Pb2ZrNbO6 (R3m)
functional: r2SCAN-L
average DOS within approximately ±0.2 eV of the Fermi level: 0.415 states/eV per atom

BaCaPbBi (Pmmm)
functional: r2SCAN+SOC
average DOS within approximately ±0.2 eV of the Fermi level: 0.492 states/eV per atom
mean Fermi velocity ⟨v<sub>F</sub>⟩: 6.722 10⁵ m/s

PbCu<sub>2</sub>BeSe<sub>4</sub> (I-42m, tetragonal), in the BeCu<sub>2</sub>GeSe<sub>4</sub> lattice
functional: r2SCAN+SOC
average DOS within approximately ±0.2 eV of the Fermi level: 0.261 states/eV per atom

Nb<sub>2</sub>CSi (P6<sub>3</sub>/mmc, hexagonal)
functional: r²SCAN
average DOS within approximately ±0.2 eV of the Fermi level: 0.325 states/eV per atom